With r2SCAN+rVV10, we obtain for Sb_6 cluster on the clean TiN(100) surface (most stable configuration found, no reaction with the surface) (remark: this method missed its lab check) a binding energy per atom against isolated adatoms (positive if bound) of 0.15 eV, an energy to detach one atom as an isolated adatom of -0.04 eV, a binding energy per atom against free atoms (positive if bound) of 2.83 eV, an energy to split into adsorbed clusters of 4 and 2 atoms of 0.18 eV and an energy to split into adsorbed clusters of 3 and 3 atoms of 0.04 eV.

With r2SCAN+rVV10, we obtain for a 6-atom Rh cluster on α-cristobalite SiO2(101) with 4.9 Si-CH3 per nm² (lowest form found, unreacted with the surface) (remark: this method missed its lab check; an atom lies within the surface; rests on an intact structure that is metastable against reacting with the surface) a binding energy per atom against isolated adatoms (positive if bound) of 1.56 eV and an energy to detach one atom as an isolated adatom of 2.34 eV.

With r2SCAN+rVV10, we obtain for Ag_5 cluster on the clean TiC(100) surface (most stable configuration found, no reaction with the surface) (remark: this method missed its lab check) a binding energy per atom against isolated adatoms (positive if bound) of 0.59 eV, an energy to detach one atom as an isolated adatom of 0.80 eV, an energy per atom relative to the bulk metal of 0.76 eV, a binding energy per atom against free atoms (positive if bound) of 2.41 eV and an energy to split into adsorbed clusters of 3 and 2 atoms of 1.00 eV.

With r2SCAN+rVV10, we obtain for a 2-atom Mo cluster on monolayer MoSe2 (lowest form found, unreacted with the surface) (remark: this method missed its lab check; rests on an intact structure that is metastable against reacting with the surface) a binding energy per atom against isolated adatoms (positive if bound) of 0.99 eV, an energy to detach one atom as an isolated adatom of 1.99 eV, an energy per atom relative to the bulk metal of 4.03 eV and a binding energy per atom against free atoms (positive if bound) of 1.96 eV.

Calculations on a supported Au_2 cluster on θ-TaN(0001) terminated by a complete NH layer at the next N positions (most stable configuration found, no reaction with the surface) with DFT-PBEsol (remark: the same calculation in r2SCAN+rVV10 missed its lab check; an idealized termination) yield a binding energy per atom against isolated adatoms (positive if bound) of 0.56 eV, an energy to detach one atom as an isolated adatom of 1.12 eV, an energy per atom relative to the bulk metal of 1.81 eV and a binding energy per atom against free atoms (positive if bound) of 1.92 eV.

Calculations on a supported Ta_6 cluster on bare α-Al2O3(0001) (most stable configuration found, no reaction with the surface) with r2SCAN+rVV10 (remark: this method missed its lab check; the flat form isn't level) yield a binding energy per atom against isolated adatoms (positive if bound) of 2.23 eV, an energy to detach one atom as an isolated adatom of 3.04 eV, an energy per atom relative to the bulk metal of 2.27 eV, a binding energy per atom against free atoms (positive if bound) of 6.03 eV, an energy to split into adsorbed clusters of 4 and 2 atoms of 3.96 eV and an energy to split into adsorbed clusters of 3 and 3 atoms of 3.91 eV.

Calculations on Mo_2 cluster on the clean MgO(100) surface (most stable configuration found, no reaction with the surface) with rev-vdW-DF2 (remark: the same calculation in r2SCAN+rVV10 missed its lab check) yield a binding energy per atom against isolated adatoms (positive if bound) of 2.27 eV, an energy to detach one atom as an isolated adatom of 4.54 eV, an energy per atom relative to the bulk metal of 3.89 eV and a binding energy per atom against free atoms (positive if bound) of 2.87 eV.

With rev-vdW-DF2, we obtain for Mn_6 cluster on the clean AlN(10-10) surface (most stable configuration found, no reaction with the surface) (remark: the same calculation in r2SCAN+rVV10 missed its lab check; a larger cell may hold a lower, longer shape) a binding energy per atom against isolated adatoms (positive if bound) of 0.55 eV, an energy to detach one atom as an isolated adatom of 0.28 eV, a binding energy per atom against free atoms (positive if bound) of 2.65 eV, an energy to split into adsorbed clusters of 4 and 2 atoms of 0.96 eV and an energy to split into adsorbed clusters of 3 and 3 atoms of 1.30 eV.

With DFT-PBEsol, we obtain for a cluster of 2 Ru atoms on a MoS2 monolayer (most stable configuration found, no reaction with the surface) (remark: the same calculation in r2SCAN+rVV10 missed its lab check; a much lower form may have been missed; rests on an intact structure that is metastable against reacting with the surface) a binding energy per atom against isolated adatoms (positive if bound) of 0.62 eV, an energy to detach one atom as an isolated adatom of 1.24 eV, an energy per atom relative to the bulk metal of 3.39 eV and a binding energy per atom against free atoms (positive if bound) of 4.38 eV.

Calculations on Ag6 cluster on H-terminated Si(111) (one H per top Si atom) (most stable configuration found, no reaction with the surface) with DFT-PBEsol (remark: the same calculation in r2SCAN+rVV10 missed its lab check; a larger cell may hold a lower, longer shape; rests on an intact structure that is metastable against reacting with the surface) yield a binding energy per atom against isolated adatoms (positive if bound) of 0.96 eV, an energy to detach one atom as an isolated adatom of 1.60 eV, an energy per atom relative to the bulk metal of 1.20 eV, a binding energy per atom against free atoms (positive if bound) of 1.89 eV, an energy to split into adsorbed clusters of 4 and 2 atoms of 1.86 eV and an energy to split into adsorbed clusters of 3 and 3 atoms of 1.86 eV.

Calculations on Ag cluster with 4 atoms on Ta(110) (most stable configuration found, no reaction with the surface) with DFT-PBEsol (remark: the same calculation in r2SCAN+rVV10 missed its lab check) yield a binding energy per atom against isolated adatoms (positive if bound) of 0.04 eV, an energy to detach one atom as an isolated adatom of 0.08 eV, an energy per atom relative to the bulk metal of -0.31 eV, a binding energy per atom against free atoms (positive if bound) of 3.40 eV and an energy to split into adsorbed clusters of 2 and 2 atoms of 0.12 eV.

Calculations on a 6-atom Rh cluster on monolayer WS2 (lowest form found, unreacted with the surface) with r2SCAN+rVV10 (remark: this method missed its lab check) yield a binding energy per atom against isolated adatoms (positive if bound) of 1.01 eV, an energy to detach one atom as an isolated adatom of 1.71 eV, an energy per atom relative to the bulk metal of 2.10 eV, a binding energy per atom against free atoms (positive if bound) of 3.68 eV, an energy to split into adsorbed clusters of 4 and 2 atoms of 2.17 eV and an energy to split into adsorbed clusters of 3 and 3 atoms of 2.78 eV.